PET-MAD-S 1.6+D3(BJ) (machine-learned potential) run on ordered Hf₀.₈Ti₀.₂Se₂ [C2/m], freestanding sheet, 1 monolayer finished: formation energy from the elements = -1.40 eV atom⁻¹
WC run on InO₆ScY₂ [R3], Zn replacing Y (site 2 of 2), 12.5% Zn-doped (remark: doubtful: a missing or small moment may come from starting with too little spin, or none) finished: net spin magnetisation per cell = 0.000 μ_B, highest spin moment of any atom = 0.000 μ_B
PBE run on Al₄Co₂CuNiRu₄ [C2/m] finished: DOS within ~0.4 eV of E_F = 0.938 states/eV per atom, spin polarisation of the electronic states near the Fermi level = -14.81 %, highest spin moment of any atom = 0.961 μ_B, formation energy referenced to the Cmmm phases of Ru₂CoCuAl₂ and Ru₂CoNiAl₂ = 0.488 meV/atom
PBE+D3(BJ) run on γ-GaSe, neutral Se vacancy (site 1 of 2), biaxially strained by -1.5% in the (0001) plane, cell of 28 atoms finished: avg. 1NN radial relaxation around the defect (+ outward, − inward) = -0.332 angstrom, maximum atomic displacement in the host lattice = 0.393 angstrom
PBE run on ordered InAs₀.₅Sb₀.₅ [Pmn2₁], (100) surface plane, 4.5 Å slab finished: ionisation energy = 4.96 eV
MACE-MPA-0 (machine-learned potential) run on Au₂Ni₃Pd₂Pt [Fmm2] finished: formation energy from the elements = 0.09 eV atom⁻¹
PBEsol run on InP, (110) surface plane, 10.4 Å slab finished: surface energy σ = 0.71 J m-2; vs experiment: surface energy = 0.86 J/m² ((110) face, fracture surface energy)
PBE run on AgLiCl2 [R-3m], (10-10) surface, 5.4 Å film finished: ionisation energy = 5.90 eV
rVV10 run on GeSb2SeTe3 [R3m], neutral Te vacancy (next to 6 Sb), under -1.5% of biaxial strain in the (0001) plane (on the ordered crystal's own axes), 28-atom cell, from the pure elements finished: formation energy = 1.44 eV
PBE run on AlN, neutral Al self-interstitial, biaxially strained by -1.5% in the (0001) plane, cell of 36 atoms (remark: doubtful: the result may have an error that comes from the set-up or the analysis) finished: maximum atomic displacement in the host lattice = 1.837 angstrom
rev-vdW-DF2 run on Sc2O2Se [I4/mmm] finished: atomic volume = 14.7 Å3/atom
vdW-DF-cx run on L10 AlTi finished: DOS within ~0.4 eV of E_F = 0.884 states/eV per atom
PBEsol run on ScTaO4 [Cmc21] finished: atomic volume = 12.6 Å3/atom
PBEsol run on rock-salt CsCl [Fm-3m], Se substituting for Cl, 1 in 16 finished: substitution energy = 3.45 eV
rSCAN run on Nb2O5 [Pbam] (remark: doubtful: it includes the strain energy of another functional's geometry) finished: formation energy from the elements = -2.86 eV atom⁻¹; vs experiment: Nb2O5 (high-temperature form, P2/m): formation enthalpy = -454 kcal/mol (298 K)
LDA run on PdSe [P63/mmc], (10-10) surface, 6.6 Å film finished: DOS within ~0.2 eV of E_F = 0.497 states/eV per atom
PBE run on ordered CdSe₀.₅Te₀.₅ [P3m1], neutral Te vacancy, biaxially strained by +1.5% in the (0001) plane, cell of 36 atoms finished: calculated widest DOS gap near the Fermi level E_F = 0.613 eV, calculated energy gap between occupied and unoccupied states = 0.613 eV
optB88-vdW run on Mo₃S₈Sn [P6̄m2], neutral S antisite on the Mo site (site 2 of 2), 36-atom host supercell finished: DOS within ~0.4 eV of E_F = 0.164 states/eV per atom
WC run on FeAs2 [Pnnm], (010) surface, 15.0 Å film finished: electron work function = 5.02 eV
PBE run on O₂Zr [Ccce], +1.5% biaxial strain in the (110) plane finished: lattice constant a = 5.089 angstrom, unit cell dimension b = 5.200 angstrom, lattice parameter c = 5.360 angstrom
LDA run on alpha-OSn [P4/nmm], freestanding sheet, layer count 2 finished: ionisation energy = 4.56 eV; vs experiment: OSn (P4/nmm): ionisation energy = 4.65 eV (film, p-type, measured in air, photoelectron spectroscopy in air)
PBEsol run on CsInO₂ [P6₃/mmc], (112̄0) surface plane, 5.1 Å slab finished: surface energy σ = 0.53 J m-2
LDA run on WMoS2Se2 [Cm], sheet, 1 layer finished: electron affinity χ = 4.00 eV
LAK run on Ga₂LaO₆Y [R32] (remark: doubtful) finished: directionally averaged hole effective mass (harmonic mean) = 1.681 m0
PBE+D3(BJ) run on ordered Mg₀.₇₅Zn₀.₂₅O [Pm3̄m], Al replacing Zn, 1 out of 4 finished: calculated widest DOS gap near the Fermi level E_F = 2.123 eV, calculated energy gap between occupied and unoccupied states = 0.000 eV
PW91 run on GaGe₈Sn₇ [Cm], near configuration (remark: doubtful) finished: DOS within ~0.4 eV of E_F = 0.189 states/eV per atom
PET-OMat-S (machine-learned potential) run on diamond cubic Si [Fd-3m] finished: maximum phonon frequency at Γ (simulation cell) = 506.4 cm^-1
vdW-DF run on Hf2N2Se [P-3m1], (10-11) surface, 11.2 Å film (remark: doubtful: it includes the strain energy of another functional's geometry) finished: surface energy σ = 2.04 J m-2
LAK run on Bi-I, Sb substitutional, 12.5% Sb-doped (remark: doubtful) finished: DOS within ~0.4 eV of E_F = 0.138 states/eV per atom
PBEsol run on Co₈Nb₃Ti [P4̄m2], neutral Co vacancy (site 1 of 2), 24-atom host supercell finished: DOS within ~0.4 eV of E_F = 1.459 states/eV per atom, spin polarisation of the electronic states near the Fermi level = -0.71 %
PBE run on ordered Ta₀.₅Nb₀.₅As₀.₅P₀.₅ [Imm2], (010) surface plane, 5.2 Å slab finished: surface energy σ = 2.54 J m-2
MACE-MPA-0 (machine-learned potential) run on CdMg₃O₆Zn₂ [P3m1], Bi replacing Mg (site 3 of 3), 1 out of 9 finished: substitution energy = 4.76 eV